DFT results

At the r2SCAN shifted to the HSE06 gap level, WO3 (tungsten trioxide) (#167) shows an ordinary-ray index of refraction at a wavelength of 589 nm of 2.90 and a refractive index at 589 nm for light polarized along c of 2.94. When WO3 (P21/c) is measured, the refractive index is 2.5 (single crystal, 298 K, mean of principal indices, modified Chaulnes method) and the refractive index is 2.3.

At the r2SCAN shifted to the HSE06 gap level, As2 La1 O8 Y1 (#82) shows a long-wavelength index of refraction of 1.87, an electronic contribution to the dielectric constant of 3.50, a refractive index n (λ = 589 nm) of 1.90, a birefringence in the long-wavelength limit of 0.023, an optical anisotropy Δn (589 nm) of 0.024 and a Vd of 54.

At the DFT-r2SCAN level, YFe4Ge2 (P42/mnm) shows an Y 4d PDOS per atom integrated over occupied states of 2.3, a mean energy of the filled yttrium 4d states measured from the Fermi level of -2.39 eV, a Fe 3d PDOS per atom integrated over occupied states of 6.7, a mean energy of the filled iron 3d states measured from the Fermi level of -2.70 eV, a Ge 4s PDOS per atom integrated over occupied states of 1.4 and a mean energy of the filled germanium 4s states measured from the Fermi level of -9.43 eV.

According to r2SCAN+U, CsFeOsO6 (P312) has an electron effective mass m* of 1.80 m₀.